Simulation summary

r2SCAN+rVV10 predicts that a surface O atom (bonded to 3 Al; accepting an H bond from O; 3.0 Å below the adsorbate-free surface's top heavy atom) beside intact adsorbed SiF4 on am-Al2O3 with a surface OH concentration of 7.2 per nm² (adsorption density 0.90 nm⁻²) (remark: one small patch, and a learned potential made the glass; the surface is metastable, as it has a lower form; a bond of the surface opens) has a smallest bond length d(O–Al) of 1.77 Å, a longest O–Al bond of 1.89 Å and a H···A contact length of the accepted hydrogen bond (D = O) of 1.68 Å. r2SCAN+rVV10 gives the reaction Cl* + H* → HCl(g) (recombinative desorption) at facing atoms of two dimer rows (Si-Cl and Ge-H) on Si(001)-(2×1), bare except at the reaction site (periodic surface cell, 2.36 nm²) a ZPE contribution to the activation energy of -0.11 eV.